With PBE0-D3(BJ), we obtain for gaseous GaH3(NMe3) a d(Ga-H), centre to ligand of 1.569 Å, a d(Ga-N), centre to ligand of 2.137 Å, an intrinsic atomic orbital partial charge on the central gallium of 0.27 e and a net Bader charge on the Ga center of 1.21 e.

With ωB97X-D3(BJ), we obtain for gaseous GaHF2 (name: difluorohydridogallium) a Ga–H distance of 1.533 Å, a Ga–F interatomic distance (central atom to ligand) of 1.745 Å, a F-Ga-F bond angle of 112 deg and an angle F-Ga-H of 124 deg.

With PBE0-D3(BJ), we obtain for gaseous GaH3 a d(Ga-H), centre to ligand of 1.554 Å, an intrinsic atomic orbital partial charge on the central gallium of 0.47 e and a net Bader charge on the Ga center of 1.18 e.

With ωB97X-D3(BJ), we obtain for gaseous GaHBr2⁺ (doublet, cation of: dibromohydridogallium) a Ga–H distance of 1.520 Å, a Ga–Br interatomic distance (central atom to ligand) of 2.308 Å, a Br-Ga-Br bond angle of 79 deg and an angle Br-Ga-H of 141 deg.

With PBE0-D3(BJ), we obtain for gaseous GaH2Br a d(Ga-H), centre to ligand of 1.541 Å, a d(Ga-Br), centre to ligand of 2.284 Å, an intrinsic atomic orbital partial charge on the central gallium of 0.57 e and a net Bader charge on the Ga center of 1.25 e.

Calculations on gaseous GaH2F⁻ (doublet, anion of: fluorodihydridogallium) with ωB97X-D3(BJ) yield a Ga–H interatomic distance (central atom to ligand) of 1.623 Å, a Ga–F distance of 1.857 Å, an angle F-Ga-H of 106 deg and a H-Ga-H bond angle of 114 deg.

Calculations on gaseous GaH2Me with PBE0-D3(BJ) yield a d(Ga-H), centre to ligand of 1.560 Å, a d(Ga-C), centre to ligand of 1.954 Å, an intrinsic atomic orbital partial charge on the central gallium of 0.64 e and a net Bader charge on the Ga center of 1.22 e.

Calculations on gaseous GaH2⁺ (singlet, cation of: gallium dihydride) with ωB97X-D3(BJ) yield a Ga–H interatomic distance (central atom to ligand) of 1.521 Å and a H-Ga-H bond angle of 180 deg.

With ωB97X-D3(BJ), we obtain for gaseous GaH(NH2)⁺ (singlet, cation of: amidohydridogallium) a Ga–H interatomic distance (central atom to ligand) of 1.507 Å, a Ga–N distance of 1.740 Å and an angle H-Ga-N of 180 deg.

Calculations on gaseous GaHI⁺ (singlet, cation of: hydridoiodogallium) with ωB97X-D3(BJ) yield a Ga–H distance of 1.521 Å, a Ga–I distance of 2.333 Å and an angle H-Ga-I of 180 deg.

Calculations on gaseous GaH2(OH) (name: dihydrido(hydroxo)gallium) with ωB97X-D3(BJ) yield a Ga–H interatomic distance (central atom to ligand) of 1.553 Å, a Ga–O distance of 1.790 Å, a H-Ga-H bond angle of 128 deg, a smallest H–Ga–O bond angle of 114 deg and a widest H–Ga–O angle of 117 deg.

With ωB97X-D3(BJ), we obtain for the ligand-exchange pathway from GaF₃ + Si₂H₆ to GaHF₂ + SiH₃SiH₂F in the gas phase a distance between the newly bonded Ga and H atoms in the first product of 1.54 Å, a Ga-H Mayer BO (bond formed, product 1) of 0.97, a Ga Hirshfeld charge (first product) of 0.68 e, a r(Si–F) for the bond formed in the second product of 1.61 Å, a Mayer bond index for the Si-F bond formed in the second product of 1.06 and a Hirshfeld charge of the reaction-site Si atom in the second product of 0.33 e.

With ωB97X-D3(BJ), we obtain for gaseous GaH2(OEt)⁺ (doublet, cation of: ethoxodihydridogallium) a Ga–H interatomic distance (central atom to ligand) of 1.531 Å, a Ga–O distance of 1.977 Å, a H-Ga-H bond angle of 150 deg and an angle H-Ga-O of 105 deg.

With ωB97X-D3(BJ), we obtain for the ligand-exchange pathway from Ga(C₂H₅)₃ + Si₂H₆ to GaH(C₂H₅)₂ + CH₃CH₂SiH₂SiH₃ in the gas phase a distance between the newly bonded Ga and H atoms in the first product of 1.58 Å, a Ga-H Mayer BO (bond formed, product 1) of 0.95, a Ga Hirshfeld charge (first product) of 0.46 e, a r(Si–C) for the bond formed in the second product of 1.88 Å, a Mayer bond index for the Si-C bond formed in the second product of 1.07 and a Hirshfeld charge of the reaction-site Si atom in the second product of 0.23 e.

With ωB97X-D3(BJ), we obtain for gaseous GaH2(OiPr)⁺ (doublet, cation of: dihydrido(isopropoxo)gallium) a Ga–H interatomic distance (central atom to ligand) of 1.534 Å, a Ga–O distance of 1.963 Å, a H-Ga-H bond angle of 148 deg and an angle H-Ga-O of 106 deg.

Calculations on gaseous GaH2Et⁻ (doublet, anion of: ethyldihydridogallium) with ωB97X-D3(BJ) yield a Ga–H interatomic distance (central atom to ligand) of 1.623 Å, a Ga–C interatomic distance (central atom to ligand) of 2.040 Å, a smallest C–Ga–H bond angle of 110 deg, a widest C–Ga–H angle of 112 deg and a H-Ga-H bond angle of 112 deg.